2H-MoS2 [P63/mmc], Ti on Mo's site next to a vacancy of S, 2H polytype, at the measured lattice, charge -2; r²SCAN (remark: such values missed their lab check, which had only other elements); initial-state S 2p binding-energy shift from the perfect crystal (mean over 2 atoms 4.0 Å from the defect's centre) -0.74 eV; initial-state Mo 3d binding-energy shift from the perfect crystal (mean over 2 atoms 4.1 Å from the defect's centre) -0.91 eV